First-principles data

| crystal | symmetry | system | method | remark | result |
|---|---|---|---|---|---|
| gaseous B2(OH)4 | - | name: tetrahydroxydiboron | binary-encounter-Bethe (BEB) theory on Hartree-Fock orbitals with an ωB97M-V threshold | not checked against measurements | rate coefficient for ionization by electron impact (Maxwell–Boltzmann distribution, k_BT_e = 2 eV) 7.9e-17 m³/s; rate coefficient for ionization by electron impact (Maxwell–Boltzmann distribution, k_BT_e = 3 eV) 8.7e-16 m³/s; rate coefficient for ionization by electron impact (Maxwell–Boltzmann distribution, k_BT_e = 5 eV) 7.5e-15 m³/s; rate coefficient for ionization by electron impact (Maxwell–Boltzmann distribution, k_BT_e = 10 eV) 5e-14 m³/s |
| the aqueous cleavage of the Si-O bond of Si(OH)3-OZr(OH)3 (a cluster model of a silicate of Zr) by HF with H3O⁺ | - | 3 further explicit waters, etchant at 1 mol/L, its parts already together, associative path | ωB97M-V/SMD//B3LYP-D4 | this method missed its lab check; the metal has fewer neighbors than in many solids, so may react far more easily than its film; the metal may hold too few waters; forms with a further bridge, which can be much lower, were left out | electronic part (gas phase) of the Gibbs activation barrier at 25 °C -25.8 kJ/mol; solvation contribution to the Gibbs free energy of activation (implicit solvent, 25 °C) 77.3 kJ/mol; zero-point correction to the Gibbs free energy barrier at 25 °C -5.9 kJ/mol; ΔH‡_thermal (25 °C, excl. ZPE) -3.0 kJ/mol; entropy term (-TΔS) of the free energy barrier at 25 °C 5.9 kJ/mol |
| loss of one F atom from adsorbed SiFI2 to the surface, forming SiI2* and F*, on Si-terminated MoSi2(112) in the tetragonal phase | - | - | RPBE//rev-vdW-DF2 | only an estimate, as no saddle converged | intrinsic activation energy of the surface step, from the adsorbed reactant 0.53 eV |
| indium gallium oxide (amorphous, 1 In per 1 Ga) | - | O vacancy (charge +1; the missing O was bonded to 3 In and 1 Ga; nearest metals Ga at 2.1 Å, In at 2.1 Å, In at 2.3 Å, In at 2.5 Å and Ga at 3.3 Å) | LAK on r2SCAN geometries | not checked against measurements; a learned potential made the glass; this form is never the stable one in HSE06 | root-mean-square width of the entire electron spin resonance spectrum arising from indium, gallium and hydrogen hyperfine interactions 232.0 mT; rms width of the whole ESR spectrum from In, Ga and H hyperfine coupling with the dominant nucleus omitted 34.4 mT; spin participation ratio (as a fraction of a cell of about 180 atoms) 0.054 |
| V_O in a-In-Ga-Zn-O (In:Ga:Zn = 2:1:1) | - | averaged over O sites with 2 In + 2 Ga neighbours | r2SCAN | a learned potential made the glass; not checked against measurements | energy referenced to the average over O sites, charge +2 0.04 eV |
| the gas-phase ion-pair formation e⁻ + MoF5(OH) → MoF4(OH)⁺ + F⁻ + e⁻ | - | - | r2SCAN-D4//ωB97X-D3(BJ) | not checked against measurements; a structure keeps a stray imaginary mode | thermodynamic threshold energy at 0 K 9.82 eV |
| NHNH on Ru(10-15) | - | - | rev-vdW-DF2 | this method missed its lab check | adsorption energy (negative values indicate binding) -3.19 eV; reaction energy of formation from gaseous NH3 and gaseous H2 0.05 eV |
| surface reaction MoOI2_ads → MoI2_ads + O_ads on single-crystal Mo(110) | - | - | r2SCAN+rVV10//rev-vdW-DF2 | the same calculation in rev-vdW-DF2 missed its lab check; the saddle has no imaginary mode on a rigid slab | intrinsic activation energy of the surface step, from the adsorbed reactant 0.14 eV |
| gas-phase dissociation TeMe⁻ → Te + CH3⁻ | - | - | ωB97M-V//ωB97X-D3(BJ) | not checked against measurements | dissociation energy D_0 3.83 eV |
| alpha-Al2O3 | No. 167 | N replacing O, q = +5, N relaxed into a vacancy–N_i-like complex, phonon–electron scattering omitted, n_def = 1 × 10^20 cm^-3 | PBEsol (partly with r2SCAN force constants) + T-matrix and Boltzmann transport | the same calculation in r2SCAN missed its lab check on dopants that give free carriers; the defect's scattering is probably a little low | average inverse relaxation time for phonon-defect scattering at 2 THz 4.0 ns⁻¹; average inverse relaxation time for phonon-defect scattering at 3 THz 22 ns⁻¹; average inverse relaxation time for phonon-defect scattering at 4 THz 110 ns⁻¹; average inverse relaxation time for phonon-defect scattering at 6 THz 370 ns⁻¹; average inverse relaxation time for phonon-defect scattering at 8 THz 340 ns⁻¹; average inverse relaxation time for phonon-defect scattering at 12 THz 330 ns⁻¹ |
| gaseous MnCp(CO)3 | - | - | PBE0-D3(BJ) | - | smallest Mn-C interatomic distance, central atom to ligand 1.777 Å; maximum centre–ligand Mn–C bond distance 2.134 Å; intrinsic atomic orbital partial charge on the central manganese 0.56 e; Q_Bader of the central Mn 0.95 e |
| abstraction VOCl3(g) + H(g) → VOCl2(g) + HCl(g) | - | - | ωB97X-D3(BJ) | - | molar reaction entropy ΔrS at T = 298 K and p = 1 bar 57.3 J/(mol K); ZPE contribution to the enthalpy of reaction 11.1 kJ/mol |